[HSE06 ΔSCF on r2SCAN+rVV10 geometries] bare, unpassivated (-111) surface of the monoclinic polymorph of HfO₂, C atom (bonded to 3 H and S) of intact adsorbed MeSH, θ = 0.76 nm⁻² (remark: its lab check passed, but had no case like this; at best metastable, as a reacted form is lower): C 1s BE (vs. E_vac of the adsorbate-free surface, one-point calibration to experiment) = 291.00 eV
[RPBE ΔSCF on r2SCAN+rVV10 geometries] bare W(110) surface, C atom (bonded to 2 H and C, and to 2 W of the surface) of intact adsorbed C2H4, θ = 0.88 nm⁻² (remark: its lab check passed, but had no case like this): BE(C 1s) relative to the Fermi edge with single-line experimental calibration = 284.16 eV
[HSE06 ΔSCF on r2SCAN+rVV10 geometries] (101) surface of α-cristobalite SiO₂ with a single-silanol density of 4.9 nm⁻², C atom (in C5H15N2O3Sn; bonded to 3 H and N; one of 4 alike) of the adsorbed product of the step O-SnMe(NMe2)2* + O3 → O-Sn(NMe2)2(OOOMe)* (earlier: SnMe(NMe2)3 binds at O-H and loses NMe2 as HNMe2), θ = 0.61 nm⁻² (remark: its lab check passed, but had no case like this; the product may have lower forms): C 1s BE (vs. E_vac of the adsorbate-free surface, one-point calibration to experiment) = 291.46 eV
[HSE06 ΔSCF on r2SCAN+rVV10 geometries] bare Si(100) p(2×2) surface with tilted dimers, C atom (bonded to 2 C and O) of intact adsorbed phenol, θ = 0.85 nm⁻² (remark: less sure, as electrons probably drifted into a level that the hole pulls down): C 1s BE (vs. E_vac of the adsorbate-free surface, one-point calibration to experiment) = 290.82 eV
[r2SCAN ΔSCF on r2SCAN+rVV10 geometries] a-Si₃N₄ with 4.3 NH₂ sites and 4.3 NH sites per nm² of surface, C atom (in a molecule with no bond to the surface; bonded to 3 H and Si; one of 2 alike) of intact adsorbed SiMe2(NMe2)2, θ = 0.86 nm⁻² (remark: its lab check passed, but had no case like this; one small patch, and a learned potential made the glass; the surface is metastable, as it has a lower form): C 1s BE (vs. E_vac of the adsorbate-free surface, one-point calibration to experiment) = 289.01 eV
[PBEsol ΔSCF on r2SCAN+rVV10 geometries] bare AlN(10-10), C atom (bonded to 3 H and N; one of 2 alike) of intact adsorbed SiH3(NMe2), coverage 1.08 per nm² (remark: its lab check passed, but had no case like this; at best metastable, as a reacted form is lower): C 1s BE (vs. E_vac of the adsorbate-free surface, one-point calibration to experiment) = 290.31 eV
[r2SCAN ΔSCF on r2SCAN+rVV10 geometries] fluorinated (111)-oriented bixbyite Y₂O₃ surface with 3.1 μ-F per nm², C atom (in C2H5S; bonded to 3 H and C) of reacted EtSH (split into C2H5S (on Y) and H (on O)), θ = 0.52 nm⁻² (remark: its lab check passed, but had no case like this; other products may be lower): C 1s BE (vs. E_vac of the adsorbate-free surface, one-point calibration to experiment) = 289.56 eV
[PBEsol ΔSCF on r2SCAN+rVV10 geometries] clean (100)-oriented MgO surface, C atom (bonded to H, 2 C and Co; one of 5 alike) of intact adsorbed CoCp(CO)2, θ = 0.71 nm⁻² (remark: its lab check passed, but had no case like this; less sure, as electrons probably drifted into a level that the hole pulls down): C 1s BE (vs. E_vac of the adsorbate-free surface, one-point calibration to experiment) = 290.58 eV